Simulation summary

formula; space group; method; result
triclinic BaCu2P2Se6; P-1; r²SCAN+rVV10; "elastic stiffness C24 -1.7 GPa; elastic stiffness C25 4.8 GPa; elastic stiffness C26 -9.0 GPa; elastic stiffness C34 13.4 GPa; elastic stiffness C35 -2.9 GPa; elastic stiffness C36 -0.3 GPa"
tetragonal Sc5Ru4Sn; P4/mmm; r2SCAN meta-GGA; "elastic stiffness C11 241 GPa; elastic stiffness C12 73.5 GPa; elastic stiffness C13 87.8 GPa; elastic stiffness C33 175 GPa; elastic stiffness C44 49.7 GPa; elastic stiffness C66 46.2 GPa"